First-principles data

| crystal | case | method | remark | result |
|---|---|---|---|---|
| surface reaction CCH2CH2CCCH2CHC(ads) + O(ads) → CCH2CH2CCCHCHC(ads) + OH(ads) on Ir(111) | - | harmonic transition-state theory on r²SCAN+rVV10//rev-vdW-DF2 | the same calculation in rev-vdW-DF2 missed its lab check on barriers; a much lower path may exist | log10 of the forward rate constant in s⁻¹ at 200 °C, per site at unit coverages -2.5; log10 of the forward rate constant in s⁻¹ at 300 °C, per site at unit coverages 0.3; log10 of the forward rate constant in s⁻¹ at 400 °C, per site at unit coverages 2.3; log10 of the backward rate constant in site⁻¹ s⁻¹ at 300 °C and unit coverages 2.9 |
| reaction Rh(acac)(CO)2* → Rh(acac)(CO)* + CO* on Rh(111) precovered with 23.5 B per nm² | 1.57 nm² cell, acac: acetylacetonate | harmonic transition-state theory on rev-vdW-DF2 | this method missed its lab check on clean surfaces' barriers; the surface itself rearranges; the layer has a lower arrangement that the search missed; the search may have missed a lower arrangement of the layer; only an estimate, as no saddle converged; may be too fast, as any rise to the separated fragments isn't counted | log10 of the forward rate constant in s⁻¹ at 200 °C 2.5; log10 of the forward rate constant in s⁻¹ at 300 °C 4.5; log10 of the forward rate constant in s⁻¹ at 400 °C 5.8 |